When C₂MoSi [P6₃mc, #186] (+1% uniaxial strain along [0001]) is calculated with PBEsol, the computed band gap E_g is 0.00 eV. When Co₃Fe₂Pt₃ [P4̄m2, #115] is calculated with EAM (force field) (remark: without LO-TO splitting), the top zone-centre optical mode is 259 cm^-1. When Mg3SSeTe [P3m1] is calculated with r2SCAN, the elastic tensor component C33 is 80.52 GPa, the elastic tensor component C44 is 13.46 GPa, the VRH Poisson's ratio is 0.342, the speed of sound (longitudinal, polycrystalline) is 4.670 km/s, the transverse wave speed c_T in a polycrystalline solid is 2.289 km/s and the θ_D^el is 254.0 K. When ordered CsGeCl₁.₅Br₁.₅ [Cm, #8] (+2.25% shear strain between [001] and [010]) is calculated with LDA (remark: doubtful: the gap is so narrow that the bands may be inverted), the electron effective mass is 0.08 m0. When BCCo₂Fe₂ [Pm, #6] (+3% uniaxial strain along [100], other dimensions held) is calculated with PBEsol (remark: doubtful), the total energy per atom referenced to zero strain is 8.495 meV/atom. We ran PBE on bcc tantalum metal and found that its K_0 is 194 GPa. In experiments on it, the bulk modulus is 200 GPa (298 K, isothermal). We ran PBEsol on As₃B₄In₄Sb₅ [Pmm2, #25] (+0.75% uniaxial strain along [100]) and found that its cell volume per atom is 23.4 A^3/atom. When AgKO₄Y₂ [C2/m, #12] (-2.4% biaxial strain in the (010) plane, other dimensions held) is calculated with HSE06@PBE, the computed smallest direct gap is 4.339 eV. We ran PBE on bcc niobium metal and found that its electronic density of states near the Fermi level (within about 0.2 eV) is 1.469 states/eV per atom and its average band velocity magnitude at E_F is 5.766 10⁵ m/s. We ran PBE on Sc4InN5 [C2/m] (remark: doubtful: it includes the strain energy of another functional's geometry) and found that its ΔH_f is -1.45 eV per atom. We ran r2SCAN on CaClF [P6₃/mmc, #194] (+1.5% uniaxial strain along [1-100], other dimensions held) and found that its computed band gap E_g is 6.19 eV. When TiTaNbCo9 [P4mm] is calculated with r2SCAN, the electronic density of states near the Fermi level (within about 0.4 eV) is 1.067 states/eV per atom. We ran rSCAN on O₁₃Pb₄Sb₂Zr₂ [Imm2, #44] (-2.4% uniaxial strain along [100]) (remark: doubtful) and found that its hole conductivity effective mass (directional harmonic mean) is 0.962 m0. When nickel monosilicide (NiSi) [Pmmn, #59] (+2.4% uniaxial strain along [010], other dimensions held) is calculated with LDA, the electronic density of states near the Fermi level (within about 0.2 eV) is 0.273 states/eV per atom, the average band velocity magnitude at E_F is 5.764 10⁵ m/s, the total energy per atom referenced to zero strain is 5.371 meV/atom and the uniaxial stress (tension positive) is 6.447 GPa. When Ba2ZrTiO6 [P4/mmm] (-0.5% biaxial strain in the (100) plane) is calculated with PBEsol, the computed smallest direct gap is 1.991 eV. We ran PBEsol on ordered Hf₀.₂₅Ti₀.₇₅N [Cmmm, #65] (+3% biaxial strain in the (100) plane) and found that its cell volume per atom is 10.3 A^3/atom.